Simulation summary

Compound & Space group & Method & Calculated band gap [eV] \\
\hline
Ba9Ca17ZnO27 & P3m1 & r2SCAN0 & 4.88 \\